Simulation summary

La4RuAu [C2/c], (110) facet, 13.9 Å thick film by hybrid DFT (HSE06) → electron work function 2.71 eV
Pd3In [Fmmm] by PET-OMAD-S (machine-learned potential) → Voigt–Reuss–Hill shear modulus 50.40 GPa, VRH-averaged elastic modulus E 137.0 GPa, Voigt-Reuss-Hill Poisson ratio ν_VRH 0.359, aggregate compressional wave velocity V_P 4.457 km/s, S-wave velocity of the polycrystalline material 2.092 km/s, Debye temperature Θ_D from the average sound velocity 280.3 K
TiVO4 [Pmc21], neutral vacancy on the vanadium sublattice, 24-atom cell, chemical potentials of the pure elements by DFT (r2SCAN) → formation enthalpy 7.27 eV
Hg3Zn5S4Se4 [Pm], neutral Hg-on-Zn antisite (site 4 of 5), 32-atom host supercell by DFT (PBEsol) → computed largest spacing between adjacent energy levels near the Fermi level 0.327 eV, computed energy of the lowest unoccupied state relative to the highest occupied state 0.327 eV
CdSn4Se5 [I4/m], (100) facet, 14.0 Å thick film by WC → ionisation energy 4.24 eV
Ta3NbC2N2 [P-6m2], (11-20) facet, 4.5 Å thick film by HSE03 → electron work function 4.07 eV
Y2Sc3GaN6 [C2/m], (100) surface, 13.7 Å film by DFT (PBEsol) → CBM depth below vacuum 2.76 eV
Cs2SnZn2Te4 [P-1], neutral vacancy on the Zn sublattice, 27-atom host supercell by DFT (PBEsol) → computed largest spacing between adjacent energy levels near the Fermi level 0.915 eV, computed energy of the lowest unoccupied state relative to the highest occupied state 0.000 eV
In2PAs [Pmc21] by DFT (r2SCAN) → atomic volume 27.1 Å³ per atom
Ni2GeS4 [Fd-3m] by PET-OMat-S (machine-learned potential) → atomic volume 17.2 Å³ per atom
ZrPdAg [P63/mmc] by HSE03 → computed band gap 0.00 eV
BaAl2Te4 [P4/nbm], (100) facet, 4.2 Å thick film by PET-OMat-S (machine-learned potential) → specific surface energy 0.17 J/m^2